First-principles data

Crystal; Space group; System; Functional; Remark; Surface energy [J/m²]
orthorhombic Ti2ZnGe3 (titanium zinc germanide); Amm2; (010) surface, 9.1 Å thin film; HSE; doubtful: it includes the strain energy of another functional's geometry; 1.96
hexagonal GaGeN2Ti4; P-6m2; (11-20) surface, 7.5 Å thin film; GGA-PBEsol; -; 2.26
rhombohedral intermetallic Cu6Zn; R-3; (10-11) surface, 12.7 Å thin film; r²SCAN; -; 1.87
Zr2Nb2Pd; I4/mmm; (101) surface, 6.5 Å film; MACE-MPA-0 (machine-learned potential); -; 1.97
tetragonal intermetallic Fe2CoPt2Ni; P4mm; (110) surface, 7.5 Å thin film; GGA-PBEsol; -; 2.48
La4Sc; I4/mmm; (101) surface, 10.7 Å film; GGA-PBEsol; -; 1.02
tetragonal SrPdAgAs2 (strontium palladium silver arsenide); P4/nmm; (100) surface, 4.4 Å thin film; MS-B86bl; doubtful: it includes the strain energy of another functional's geometry; 0.68
Zr6SiSb2; P-62m; (10-10) surface, 6.5 Å film; r2SCAN+SOC; doubtful: it includes the strain energy of another functional's geometry; 1.54
La3Rh2NiSn3; P-62m; (10-10) surface, 6.5 Å film; r²SCAN; -; 1.10
tetragonal intermetallic GdCuGa3; I4mm; (100) surface, 8.2 Å thin film; HSE; doubtful: it includes the strain energy of another functional's geometry; 1.15
Pd7Ag6; R-3m; (10-11) surface, 13.3 Å film; EAM (force field); -; 1.17
tetragonal intermetallic Ti3Ru2Pt; P4/mmm; (101) surface, 11.7 Å thin film; GGA-PBEsol; -; 2.60